[ωB97M-V/SMD//B3LYP-D4] aqueous Si(GeH3)(OH)2-GeH3 + OH⁻ reaction (Si–Ge cleavage, SiGe cluster model), extra explicit waters: 6, etchant: 1 M, mechanism: associative (remark: this method missed its lab check): electronic energy of the reactant complex relative to the separated reactants = -91.4 kJ/mol, electronic energy of the first transition state relative to the separated reactants (Si-O forms and H transfer) = -21.5 kJ/mol, electronic energy of the first intermediate relative to the separated reactants (adduct) = -78.2 kJ/mol, electronic energy of the second transition state relative to the separated reactants (Si-Ge breaks) = -67.1 kJ/mol, electronic energy of the second intermediate relative to the separated reactants (with the bond broken and a new group on the center) = -108.4 kJ/mol, electronic energy of the third transition state relative to the separated reactants (H transfer) = -86.6 kJ/mol
[r²SCAN + Kubo-Greenwood on PBEsol geometries] TiSi (Pnma, #62), randomly distributed Ti_Si substitutional defects, orientational average without atomic motion, starting from ferromagnetic order, defects on 6% of silicon positions or 3.1 out of 100 sites in the crystal (remark: may be somewhat high, as the method gives the perfect crystal a resistivity too; the host has few or slow carriers, so it may be off severalfold; this functional tends to overestimate metals' moments; relaxed without spin): residual resistivity of one spin channel alone (spin parallel to the starting moments) = 270 μΩ cm, residual resistivity of one spin channel alone (spin antiparallel to the starting moments) = 320 μΩ cm
[HSE06] sapphire (Al2O3), C-on-O substitution, overall spin moment 1 μB when the defect charge is +5, 0 μB when it is +4, metastable arrangement when it is +4 (remark: it has rearranged away from the named sites; one charge is never the lowest (negative U); the same atoms are lower as another defect; an unsure charge correction): transition level above valence band (+5/+4) = 0.63 eV, transition level below conduction band (+5/+4) = 7.48 eV
[PBEsol] isolated Co(ads) at step B (triangular microfacet) of Ru(0001) (remark: the same calculation in r2SCAN+rVV10 missed its lab check on barriers): hopping barrier on the upper terrace = 0.336 eV, hopping barrier along the step's foot = 0.539 eV, barrier for descending the step by a hop, from its upper edge = 0.641 eV, Ehrlich-Schwoebel barrier by a hop (descent saddle less terrace saddle) = 0.469 eV, barrier for descending the step by exchange, from its upper edge = 0.843 eV, Ehrlich-Schwoebel barrier by exchange (descent saddle less terrace saddle) = 0.671 eV
[r²SCAN-D4/SMD//B3LYP-D4] the aqueous cleavage of the Si-O bond of Si(CH3)2(OH)-OSiH3 (a cluster model of a low-k organosilicate) by HO2⁻ (keeping its O-O bond), 3 further explicit waters, etchant at 1 mol/L, associative path (remark: this method missed its lab check; the change with temperature is unreliable): log10 of the Eyring rate per bond in s⁻¹ (80 °C, 1 mol/L of etchant) = 3.6
[r²SCAN] F-43m GaSb host with tin incorporated at 3.12% of the antimony lattice positions (5.5×10²⁰ cm⁻³), neutral dopants in a periodic supercell, lattice constants fixed at the undoped r2SCAN+rVV10 values, without SOC (remark: not checked against measurements): Fermi level below the valence band edge = 0.247 eV, Fermi level below the conduction band edge = 0.731 eV
[PBE0-D3(BJ)/SMD//B3LYP-D4] cleavage of the Si–O bond by aqueous F⁻ in the Si(OSiH3)2F-OSiH3 cluster model of SiO2, extra explicit waters: 3, etchant: 1 M, mechanism: associative (remark: this method missed its lab check; rough, as its top isn't a saddle): log10 of the Eyring rate per bond in s⁻¹ (25 °C, 1 mol/L of etchant) = -0.5
[r²SCAN] AlNi3 (Pm-3m, #221), one I atom captured by the Al monovacancy, I in 12-fold Ni coordination (remark: run without spin, though r2SCAN would give the crystal moments; rough, from a coarse k-mesh): relaxation volume = 8.5 Å³
[HISS] Ga on Al's site near the interface of amorphous Al2O3 on amorphous InGaZn4O7, 5.1 Å into the amorphous Al2O3 from interface 2, at a site bonded to 5 O (remark: one site in one model; shallow levels aren't counted): stable charge across the gap of amorphous InGaZn4O7 = 0.00 e
[r²SCAN + transition-state theory with r²SCAN vibrations] Mo adatom on the C11b MoSi2(110) slab terminated by a plane of Mo and Si atoms, non-reconstructed surface (remark: this method missed its lab check on pure metals' adatoms; its lowest form is Mo on Si's site plus Si adatom; uses lower magnetic states in which it wasn't relaxed; this ideal face wouldn't be stable in equilibrium; may not be converged with the cell's size): log10 of the surface mass-transport diffusivity δD in cm³/s at 100 °C (along [-110], stoichiometric crystal) = -61.1, log10 of the surface mass-transport diffusivity δD in cm³/s at 300 °C (along [-110], stoichiometric crystal) = -43.1, log10 of the surface mass-transport diffusivity δD in cm³/s at 400 °C (along [-110], stoichiometric crystal) = -38.1
[r²SCAN + harmonic transition-state theory] a regular Si-Si bond near the interface of SiO2 on Si0.5Ge0.5(001) strained to Si, 1.6 Å into the Si0.5Ge0.5 from interface 1, total charge 0, reaction: Si-Si + NH3 → Si-NH2 + H-Si (remark: one path at one site in one model; an end point may not be fully relaxed; only H's modes are counted; no tunnelling; not checked against measurements): kinetic isotope effect on the reverse rate, hydrogen over deuterium (at 125 °C) = 1.9, kinetic isotope effect on the reverse rate, hydrogen over deuterium (at 400 °C) = 1.6
[LAK with a full core hole on r²SCAN geometries] In-Zn-O in the amorphous phase (In:Zn at. ratio 2:1), O atom (neighbours Zn at 2.07 Å (which has 4 O), Zn at 2.07 Å (4 O), In at 2.10 Å (5 O), In at 2.11 Å (6 O)), no defects, quench #2, broadening = 1 eV, energy calibrated to expt. ZnO peak (remark: such values missed their lab check; a learned potential made the glass): onset of the O K-edge absorption (where the cross-section reaches 0.25 Mb) = 531.17 eV, centroid of the O K-edge absorption (over 528 to 548 eV) = 538.68 eV, peak energy of the O K-edge absorption (1st of 5 peaks) = 533.0 eV, peak energy of the O K-edge absorption (2nd of 5 peaks) = 534.8 eV, peak energy of the O K-edge absorption (3rd of 5 peaks) = 537.1 eV, peak energy of the O K-edge absorption (4th of 5 peaks) = 539.0 eV
[LDA] polar o-ZrO2 co-doped on the cation sublattice with Ca (3.12%) and W (3.12%), σ = 0, Zr30CaWO64 SQS (one configuration), homogeneous P reversal through Pbcm, O anions traversing the metal planes (remark: the same calculation in r2SCAN+rVV10 missed its lab check; real films switch at far lower fields): intrinsic coercive field from the path's steepest slope (forward) = 15.0 MV/cm, intrinsic coercive field from the path's steepest slope (backward) = 16.0 MV/cm
[r²SCAN] O diffusion along the Σ7(321)[-111] STGB in fcc Cu (remark: this method missed its lab check): migration barrier of the interstitial O (along [-111]) = 0.57 eV, migration barrier of the interstitial O (along [1-45]) = 0.57 eV
[DD-RSH-CAM] tetragonal rutile SnO2, Ca-on-Sn substitution (remark: this charge state isn't settled): distance from the Ca atom to its nearest neighbour, O (charge +1) = 2.11 Å, displacement of the Ca atom from the lattice site (charge +1) = 0.14 Å
[B3LYP-D4/C-PCM with no outer waters] [WO(C3H2O4)(OH)(H2O)2] in water, distorted octahedral, doublet, ligand bound by 2 carboxyl O; ligand, in any protonation state: malonate: highest harmonic wavenumber = 3824 cm-1